Calculated properties

BaPtF6 [R-3m] | revTPSS (remark: doubtful) | mean electron mass: 1.62 electron masses
BaTl2Se4 [Cccm] | PBEsol | mean electron mass: 0.32 electron masses
LiLaS2 [R3m] | r2SCAN (remark: doubtful) | mean electron mass: 1.11 electron masses
Nb3VS10 [Pm] | r2SCAN+D3(BJ) (remark: doubtful) | mean electron mass: 0.46 electron masses
Pb4ZnS4Se [R3m] | r2SCAN+rVV10 | mean electron mass: 0.81 electron masses
In2Al2AsSb3 [P-4m2] | PBEsol | mean electron mass: 0.03 electron masses
Ca4ZnO5 [I4] | vdW-DF-cx | mean electron mass: 0.41 electron masses
ScGaO3 [Pcca] | r2SCAN | mean electron mass: 0.48 electron masses
MgZn5Se4Te2 [P31m] | AM05 | mean electron mass: 0.13 electron masses
Ba2ZrPtO6 [Fm-3m] | mBJ (remark: doubtful) | mean electron mass: 0.40 electron masses
CsBiS2 [R-3m] | r2SCAN | mean electron mass: 0.26 electron masses
LiScAlBiO6 [R3] | BEEF-vdW | mean electron mass: 0.44 electron masses
Ba2Bi2O2Te3 [C2/m] | r2SCAN+D3(BJ) (remark: doubtful) | mean electron mass: 0.28 electron masses
Na2GeBrCl3 [Amm2] | HISS | mean electron mass: 0.60 electron masses
Mg3Hg2Se5 [R3m] | LDA | mean electron mass: 0.05 electron masses
CaBeSbH [P3m1] | AM05 | mean electron mass: 0.52 electron masses
CsCd4P2As [P4/mmm] | r2SCAN | mean electron mass: 0.24 electron masses
TlAlPAs [R3m] | r2SCAN+D3(BJ)-ATM | mean electron mass: 0.04 electron masses
CrCdGaF6 [P312] | r2SCAN+rVV10 | mean electron mass: 1.52 electron masses
Mg3HgS4 [P-43m] | vdW-DF-cx | mean electron mass: 0.21 electron masses
Fr2HfF6 [P-3m1] | HSE06 | mean electron mass: 0.42 electron masses
Mg2Zn4S5Se [Pmm2] | r2SCAN | mean electron mass: 0.29 electron masses
Rb6Te2SeS [P3] | PBEsol (remark: doubtful) | mean electron mass: 0.43 electron masses
Ge4S7O [Cm] | rVV10 | mean electron mass: 0.41 electron masses
YVS4 [I41/a] | PBEsol+U | mean electron mass: 2.17 electron masses
KLaPbF6 [P3] | HSE06 | mean electron mass: 1.40 electron masses
Cs2HfCl4Br2 [I4/mmm] | r2SCAN (remark: doubtful) | mean electron mass: 1.83 electron masses
HfPb2GeO8 [Immm] | r2SCAN | mean electron mass: 0.21 electron masses
K2PBr5 [C2] | r2SCAN+D3(BJ) (remark: doubtful) | mean electron mass: 0.85 electron masses
KInSiGeO6 [C2] | HSE06 | mean electron mass: 0.39 electron masses
Tl2SrPb2Se4 [C2/m] | LDA | mean electron mass: 0.49 electron masses
Ba3La4O9 [R32] | PBEsol | mean electron mass: 0.55 electron masses